compound	symmetry	case	method	remark	result
Mg3La3AuIn2	P-62m	-	PET-OMat-S (machine-learned potential)	without LO-TO splitting	maximum zone-center phonon frequency (no LO-TO splitting) 228 1/cm
BaPdGe3 (100)	I4mm	t_film = 9.1 Å	optB88-vdW	doubtful	DOS within ~0.2 eV of EF 0.402 states/eV per atom
SrCa2Mg3O6	C2/m	-	RS-DDH	-	calculated band gap Eg 6.4 eV
KAuSe (100)	Cmcm	t_film = 9.7 Å	HSE12s	-	EA 2.3 eV
KAlS2	C2	neutral K interstitial, 32-atom supercell	HSE06 hybrid DFT	doubtful: the moment doesn't fit the electron count, so bands are partly filled on this k-mesh	calculated largest eigenvalue gap in the neighborhood of the Fermi level 3.832 eV; calculated energy gap between occupied and unoccupied states 0.000 eV; total magnetic moment per cell 0.750 μB; maximum spin magnetic moment on a single atom 0.031 μB
PuCoAl	P-62m	W replacing Pu, 1-in-9 replacement	DFT-LDA	doubtful	DOS within ~0.4 eV of EF 1.945 states/eV per atom; spin polarization near EF 62.42 %; total magnetic moment per cell 34.97 μB; maximum spin magnetic moment on a single atom 4.473 μB
Ti2Ir2In	P4/mbm	neutral Ti-on-In antisite, 30-atom cell, from the pure elements	optB88-vdW	doubtful: it includes the strain energy of another functional's geometry	ΔEf -0.3 eV
magnesium cyanamide	-	(11-20) thin film, thickness: approx. 8 Å	HISS+SOC	-	calculated minimum direct band gap 5.066 eV
Pb2HgS2I2 (010)	C2/m	t_film = 8.9 Å	DFT (PBEsol)	-	E_surf 0.2 J m⁻²
AgZnBi	C2/m	Cu replacing Zn, 1-in-8 replacement	AM05	-	DOS within ~0.4 eV of EF 0.270 states/eV per atom
Cu2Al3	P-3m1	Ge replacing Al (6-fold site), 1-in-18 replacement	DFT-LDA	-	DOS within ~0.4 eV of EF 0.285 states/eV per atom
Ta2CN	P-6m2	-	BEEF-vdW	-	calculated band gap Eg 0.0 eV
ordered Cs1.5Li1.5As	R-3m	Te replacing As, 1-in-8 replacement	DFT (PBEsol)	-	unit-cell edge length a 6.435 Å; unit cell dimension c 22.44 Å; ⟨dNN⟩ (dopant site, 3-fold coordination) 2.661 Å; per-atom volume change ΔV/V0 2.368 %
BaPbVO4	Cmcm	-	MACE-MPA-0 (machine-learned potential)	-	cell volume per atom 15 Å³ per atom
FeAl6	Cmcm	Ga replacing Al (site 2 of 3), 1-in-24 replacement	optB88-vdW	doubtful: it includes the strain energy of another functional's geometry	substitution energy E_sub 0.2 eV
MgNiN	P4/mmm	-	PBEsol+DMFT	-	max. long-lived d moment (PM state) 0.241 μB; max. instantaneous d moment 1.039 μB; quasiparticle mass enhancement 1.690